DFT results

| crystal | symmetry | functional | rigidity modulus [GPa] | Young's modulus [GPa] | Poisson ratio | volumetric mass density [g/cc] | bulk modulus under hydrostatic loading [GPa] | universal anisotropy index A^U |
|---|---|---|---|---|---|---|---|---|
| Sc4NiRh2Au | R-3m | DFT-r2SCAN | 40.8 | 111 | 0.36 | 7.79 | 130 | 0.22 |
| ordered Hf1.5Zr0.5Cu | P4mm | DFT-r2SCAN | 56.9 | 148 | 0.30 | 11.1 | 124 | 0.27 |
| Mg3Ni20P6 | Fm-3m | DFT-r2SCAN | 72.7 | 193 | 0.33 | 7.15 | 189 | 0.03 |
| LaYSn | I4/mmm | DFT-r2SCAN | 31.5 | 79.0 | 0.25 | 5.90 | 53.0 | 0.34 |